Computed values

lead dioxide, thin film exposing the (010) face, around 15 angstroms thick, outermost oxygen swapped out for selenium / BEEF-vdW / work function φ 5.54 eV
Sc3SiTe2 in C2/m, (010) surface, 18.0 Å film / SG4 / work function φ 3.65 eV
GaZn3Ba in I4mm, (100) surface, film 6.7 angstroms in thickness / r2SCAN+D3(BJ)-ATM+SOC / work function φ 3.19 eV
Y2GaSi2 in Immm, (100) surface, 8.0 Å film / GGA-PBEsol / work function φ 3.65 eV
GaZn2Rh in P63/mmc, (11-20) surface, film 10.4 angstroms in thickness / GAM / work function φ 4.33 eV
CrMo4W4 in Fmmm, (100) surface, film 8.8 angstroms in thickness / HSE12s / work function φ 4.80 eV
GaNbHf2, thin film exposing the (110) face, around 7 angstroms thick, outermost gallium swapped out for zinc / HSE06 hybrid DFT / work function φ 4.32 eV
ZrAuGa, (110) film, about 13 Å thick, with In for the outermost Ga / DFT-LDA / work function φ 3.99 eV
alpha-diniobium carbide in Pnma, (010) surface, film 4.6 angstroms in thickness / r2SCAN meta-GGA / work function φ 3.54 eV
Ni4Pt4Co in I4/mmm, (100) surface, film 15.8 angstroms in thickness / GGA-PBEsol / work function φ 5.06 eV
ordered Pt3Ge1.5Si0.5 in Amm2, (010) surface, film 7.0 angstroms in thickness / HSE06 hybrid DFT / work function φ 4.93 eV
V11Cr in Cmmm, (010) surface, 6.3 Å film / DFT-LDA / work function φ 5.23 eV
silicon carbide in Amm2, (010) surface, film 6.3 angstroms in thickness / GGA-PBEsol / work function φ 4.51 eV [observed: SiC (phase not stated): work function = 3.5 eV (apparent (Richardson) work function, thermionic emission)]
HfCoAl2 in Cmcm, (001) surface, 16.5 Å film / HSE06 hybrid DFT / work function φ 3.99 eV
InAg6Sr2 in P-3m1, (10-10) surface, film 15.9 angstroms in thickness / GGA-PBEsol / work function φ 2.89 eV
CuGePS in R3m, (11-20) surface, film 5.6 angstroms in thickness / r2SCAN+rVV10+SOC / work function φ 5.43 eV
Zn2Ag2MgSr in P-3m1, (11-20) surface, film 4.5 angstroms in thickness / GGA-PBEsol / work function φ 3.67 eV
InPtMg in F-43m, (110) surface, film 13.4 angstroms in thickness / r2SCAN meta-GGA / work function φ 4.01 eV
Pt2Al3, (11-20) film, about 8 Å thick, with Ga for the outermost Al / GGA-PBEsol / work function φ 4.81 eV
Ag7Pd2 in P-31m, (0001) surface, film 20.8 angstroms in thickness / r2SCAN+SOC (remark: doubtful) / work function φ 4.42 eV
Ni3Sb2As2 in P21/c, (010) surface, film 15.9 angstroms in thickness / BLYP / work function φ 4.22 eV
In2AuNiPd in P3m1, (11-20) surface, film 4.3 angstroms in thickness / HSE06 hybrid DFT (remark: doubtful) / work function φ 4.32 eV
TiRh2Si in I4/mmm, (100) surface, 7.8 Å film / HSE06 hybrid DFT / work function φ 4.17 eV
Al2FeSc in P4/mmm, (110) surface, film 6.2 angstroms in thickness / rMS-RPBEl / work function φ 3.57 eV
CdSn2O2Br2, N substituting for O in a sheet, 25% N / TASK (remark: doubtful) / work function φ 5.83 eV
AgPdSr2 in P21/m, (010) surface, film 9.2 angstroms in thickness / TASK / work function φ 1.99 eV
SnZnRhIr, thin film exposing the (110) face, around 9 angstroms thick, outermost iridium swapped out for cobalt / v2-sregTM / work function φ 4.76 eV
Au2Zr in I4/mmm, (100) surface, film 3.5 angstroms in thickness / r2SCAN meta-GGA / work function φ 4.74 eV
NpOS in P4/nmm, (100) surface, 5.6 Å film / GGA-PBEsol (remark: doubtful) / work function φ 4.67 eV
BaSr2Au6, (10-10) film, about 7 Å thick ({11-20} on the underlying hexagonal axes), with Ag for the outermost Au / GGA-PBEsol / work function φ 3.53 eV
SrRh2Sn2 in P4/nmm, (100) surface, 4.5 Å film / optPBE-vdW / work function φ 3.71 eV
Cu2YLaSi2, thin film exposing the (11-20) face, thickness ≈ 8 Å, indices referred to the ordered cell / r2SCAN meta-GGA / work function φ 3.50 eV